{"formula": "gaseous Pt(OH)(Me-amd)⁻", "case": "doublet, rearranged, anion of: (N,N'-dimethylacetamidinato)(hydroxo)platinum", "xc": "ωB97X-D3(BJ)", "Hirshfeld charge on the Pt atom [e]": -0.05, "Hirshfeld spin population on the Pt atom": 0.71}